Computed values

| Formula | Case | Method | Remark | Result |
|---|---|---|---|---|
| In2O3 in the amorphous phase | O atom (of a hydroxyl; neighbours In at 2.10 Å (which has 4 O), In at 2.13 Å (5 O); H at 0.983 Å; 0.98 Å from the defect) at interstitial H (charge +1; as a hydroxyl; nearest metals In at 2.7 Å, In at 2.8 Å, In at 3.1 Å, In at 3.2 Å and In at 3.2 Å) | LAK on r2SCAN geometries | such values missed their lab check; a learned potential made the glass; includes a lasting rearrangement of the glass; the sign means little, as η is near 1 | quadrupole coupling C_Q of ¹⁷O 6.32 MHz; field-gradient asymmetry η 0.98 |
| TiO2 glass | reaction Ti-O + HF → Ti-F + H-O of one molecule with one Ti-O bond, single reaction site picked for a low TS: breaking bond 1.78 Å, first shell of attacked Ti 5 O, first shell of leaving O 2 Ti, angle at leaving atom 131° | r2SCAN+rVV10 | this method missed its lab check on reaction energies; a learned potential made the glass; other bonds change too; the search is unsure in glasses with a metal; the attacked bond doesn't fully break; the energy may include a settling of the glass | reaction energy (from the free gas and the empty glass, negative if favourable) -0.84 eV |